First-principles data

Compound	System	Method	Result
transition state of the gas-phase protolysis PtH(CH3)2Cp + H2 → PtH2(CH3)Cp + CH4	along the singlet reaction coordinate	ωB97X-D3(BJ)	length of the breaking Pt–C bond 2.24 Å; Mayer bond order of the scissile platinum–carbon bond 0.57; length of the H-H bond being cleaved 1.03 Å; MBO(H–H) for the bond being broken 0.38; Pt-H distance (forming bond) 1.69 Å; Mayer bond order of the forming Pt-H bond 0.48
transition state of the gas-phase silylation Pt(MeCp)(CH3)3 + Si2Cl6 → Pt(SiCl3)(MeCp)(CH3)2 + SiCl3CH3	along the singlet reaction coordinate	ωB97X-D3(BJ)	length of the breaking Pt–C bond 2.45 Å; Mayer bond order of the scissile platinum–carbon bond 0.41; length of the Si-Si bond being cleaved 3.37 Å; MBO(Si–Si) for the bond being broken 0.18; Pt-Si distance (forming bond) 4.03 Å; Mayer bond order of the forming Pt-Si bond 0.00
transition state of the gas-phase protolysis Pt(MeCp)(CH3)Cl2 + HCl → Pt(MeCp)Cl3 + CH4	singlet channel, step 1 out of 2	ωB97X-D3(BJ)	d(Pt–C) for the bond broken by the reaction 2.31 Å; MBO of the Pt–C bond that breaks in the reaction 0.49; d(H–Cl) for the bond broken by the reaction 2.03 Å; MBO of the H–Cl bond that breaks in the reaction 0.26; platinum–chlorine distance for the bond that the reaction forms 3.59 Å; Pt-Cl MBO (bond formed on reaction) 0.08